Computed values

[r2SCAN] TaNb₆ (space group I4/mmm): tantalum 5d density of states at the Fermi energy per eV per tantalum atom = 1.13, niobium 4d density of states at the Fermi energy per eV per niobium atom = 1.17
[r²SCAN shifted to the HSE06 gap] Na2Zn3Cl8 (space group R-3m): ordinary index n_o at 589 nm (E ⊥ c) = 1.78, refractive index along the c axis at 589 nm = 1.76
[r2SCAN] Sc4Pt2Ga5 (space group P2/m) (remark: metallic, and in good metals electrons carry most of the heat): bulk/shear modulus ratio = 1.94, longitudinal wave velocity = 4.61 km s⁻¹, transverse acoustic velocity = 2.55 km s⁻¹, average speed of sound = 2.84 km s⁻¹, Debye temperature T_D = 321 K, theoretical minimum κ_L = 0.78 W m⁻¹ K⁻¹
[r²SCAN+rVV10] Gd₂CoSiI₂ (space group P3m1): average atomic basin volume of gadolinium from Bader analysis = 18.1 Å^3, average atomic basin volume of cobalt from Bader analysis = 18.9 Å^3, average atomic basin volume of silicon from Bader analysis = 21.1 Å^3, average atomic basin volume of iodine from Bader analysis = 43.2 Å^3
[r2SCAN] Y2SnN (space group R-3m): closest Y–N contact distance = 2.43 Å, closest Y–Sn contact distance = 3.23 Å
[r2SCAN] SrAu₂Zn₂ (space group I4/mmm): size of the Zn NMR quadrupolar coupling C_Q = 1.75 MHz, Zn NQR frequency ν_NQR (highest line) = 0.524 MHz
[r²SCAN+rVV10 shifted to the HSE06 gap] ZrGeTeSe₃ (space group Cmc2₁): refractive index n_a at 589 nm = 4.01, refractive index n_b at 589 nm = 3.42, refractive index along the c axis at 589 nm = 3.90
[r2SCAN] Cu₃S₂F₂ (space group P2₁/c): net magnetic moment μ = 0.0 μB per atom
[r2SCAN] Zr₉Pd₁₁ (space group I4/m): wavelength at the reflectance minimum = 420 nm, reflectance at the dip = 40 %
[r2SCAN] Ba₂ZnS₂F₂ (space group P-4m2): E_form = -2.7 eV/atom
[r²SCAN+U] BiMg₃₀MnO₃₂ (space group P4/mmm): size of the Mn NMR quadrupolar coupling C_Q = 16.8 MHz, Mn NQR frequency ν_NQR (highest line) = 5.03 MHz
[r²SCAN+rVV10 shifted to the HSE06 gap] KErTe₄ (space group P4/nbm) (remark: 4f levels left out): theoretical E_onset − E_g = 1.26 eV, direct-transition absorption onset at α = 10 × 10⁴ cm⁻¹ = 1.95 eV, direct-transition absorption coefficient α(589 nm) = 15 per μm, ideal solar cell efficiency for a 0.5 μm thick absorber with direct absorption only = 5.2 %
[r2SCAN] Y5Ag (space group C2/m): μ_0M_s = 0.079 T, spin polarisation at the Fermi level = 22 %
[r2SCAN] Rb2GdYO4 (space group P-3m1): Rb 4p orbital occupancy per atom = 5.9, centre of gravity of the occupied Rb 4p states with respect to the top of the valence band = -10.15 eV, Gd 5d orbital occupancy per atom = 1.3, centre of gravity of the occupied Gd 5d states with respect to the top of the valence band = -1.75 eV, Gd 4f orbital occupancy per atom = 7.1, centre of gravity of the occupied Gd 4f states with respect to the top of the valence band = -1.96 eV
[r2SCAN] Y₂RhPd (space group P4/mmm): E_form = -0.9 eV/atom
[r²SCAN shifted to the HSE06 gap] Sb₂O₅ (space group Cmmm): refractive index n_a at 589 nm = 2.04, refractive index n_b at 589 nm = 2.06, refractive index along the c axis at 589 nm = 1.99; vs measured: Sb2O5 (C2/c): refractive index 2 (at 589 nm); Sb2O5 (phase not stated): refractive index 2 (mean index)
[r2SCAN] BaMg₃Rh (space group Pm-3m): G-modulus = 18.9 GPa, Young's modulus E = 49.4 GPa, transverse contraction ratio = 0.31, D_calc = 3.85 g cm⁻³, modulus of hydrostatic compression = 43.3 GPa, Ranganathan–Ostoja-Starzewski anisotropy index = 1.4
[r2SCAN] SrScGe (space group P4/nmm): stiffness matrix element C11 = 95.0 GPa, stiffness matrix element C12 = 20.2 GPa, stiffness matrix element C13 = 25.3 GPa, stiffness matrix element C33 = 77.0 GPa, stiffness matrix element C44 = 30.2 GPa, stiffness matrix element C66 = 39.8 GPa
[r2SCAN] Fe₂Co₇Ni (space group C2/m): μ_0M_s = 2.03 T, spin polarisation at the Fermi level = -69 %
[r2SCAN] La3Cu4Ga2 (space group C2/m): average net Bader charge per La atom = 1.26 e, average net Bader charge per Cu atom = -0.65 e, average net Bader charge per Ga atom = -0.59 e
[r2SCAN] Zr2As2SeS (space group Imm2): real relative permittivity (n² − k²) at 633 nm = 8.2, imaginary part of the dielectric function at 633 nm = 18
[r²SCAN+rVV10] BaSnTe₂ (space group P2₁/c): E_form = -1.2 eV/atom
[r²SCAN+rVV10] LiPtCl₄ (space group C2/c): net magnetic moment μ = 0.0 μB per atom
[r2SCAN] Zr₈O₃N (space group C2/m): average atomic basin volume of zirconium from Bader analysis = 18.0 Å^3, average atomic basin volume of oxygen from Bader analysis = 11.1 Å^3, average atomic basin volume of nitrogen from Bader analysis = 12.4 Å^3